DFT results

mBEEF gives a neutral vacant Sn site in ordered Sn0.5Si1.5GeC [C2, monoclinic] (32-atom host supercell, chemical potentials taken from the elemental phases) (remark: doubtful: it includes the strain energy of another functional's geometry) a defect formation energy of 2.2 eV.

HSE06 predicts that a neutral vacant Ta site (next to 4 Ru and 10 Ta) in Ta2Ru [Cmcm, orthorhombic] (36-atom cell, Ru-rich growth conditions) (remark: doubtful: it includes the strain energy of another functional's geometry) has a defect formation energy of 2.1 eV.

PET-OMat-S (machine-learned potential) predicts that a neutral Al-on-In antisite defect in In3GaAl2N6 [R3, rhombohedral] (24-atom host supercell, chemical potentials taken from the elemental phases) has a defect formation energy of -3.2 eV.

PET-OMat-S (machine-learned potential) gives a neutral vacant Ni site in Ni6Zn2C [Fm-3m, cubic] (36-atom host supercell, chemical potentials taken from the elemental phases) a defect formation energy of 1.5 eV.

vdW-DF2 predicts that a neutral vacant Mo site in Ba2MoO4 [I4/mmm, tetragonal] (35-atom host supercell, chemical potentials taken from the elemental phases) (remark: doubtful: it includes the strain energy of another functional's geometry) has a defect formation energy of 1.8 eV.

PBEsol gives a neutral H interstitial in K3BiAs6Se12 [P-3] (44-atom cell, from the pure elements) a defect formation energy of 1.1 eV.

r²SCAN predicts that a neutral In-on-Ir antisite defect in IrInO4 [P2/c, monoclinic] (24-atom host supercell, chemical potentials taken from the elemental phases) has a defect formation energy of -1.7 eV.

r2SCAN+D3(BJ) gives a neutral vacant Te site (next to 2 Hf and 1 Zr) in ordered Hf0.5Zr0.5Se1.5Te0.5 [Pm, monoclinic] (24-atom host supercell, chemical potentials taken from the elemental phases) a defect formation energy of 3.1 eV.